First-principles data

Q: What does DFT (PBEsol) give for MoSi2-type Ti₂Zn(001) surface (21.4 Å film)?
A: The work function is 4.13 eV.

Q: What does DFT (LDA) give for HfZrN₂(110) surface (P4/mmm) (9.0 Å film)?
A: The work function is 2.49 eV.

Task: estimate the DFT (PBE) result for IrCoNiSi₆(100) surface (I4mm) (5.8 Å film).
Answer: work function 4.87 eV

Q: What does RPBE give for a sheet of ZrSnTe₄ (P2/m) (2 layers)?
A: The work function is 4.92 eV.

Q: What does DFT (r2SCAN) give for B1 yttrium monobismuthide(110) surface (6.6 Å film)?
A: The work function is 3.86 eV.

Q: What does DFT (PBE) give for Ga substituting for Ge (site 2 of 2) in a sheet of GeAsSe (1 in 8)?
A: The work function is 5.51 eV.

Task: estimate the DFT (PBE) result for the (110) surface of YCu (Pm-3m) (12.3 Å film).
Answer: work function 3.25 eV

Q: What does DFT (r2SCAN) give for IrNiSi₂(100) surface (Pmn2₁) (5.2 Å film)?
A: The work function is 4.88 eV.

Q: What does DFT (PBEsol) give for ZrTiN₂(110) surface (P4/mmm) (6.7 Å film)?
A: The work function is 2.59 eV.

Task: estimate the DFT (PBE) result for HfWO₄(010) surface (Cmmm) (10.4 Å film).
Answer: work function 3.27 eV

Q: What does DFT (PBEsol) give for the (0001) surface of 4H-Ag (P63/mmc) (7.0 Å film)?
A: The work function is 4.73 eV.
When Ag (phase not stated) is measured, the work function is 4.43 eV (approximate, surface-state dependent, photoelectric effect).

Q: What does DFT (LDA) give for a (010) film of CaSb₂ (calcium diantimonide) (about 9 Å thick, with Ba for the outermost Ca)?
A: The work function is 2.99 eV.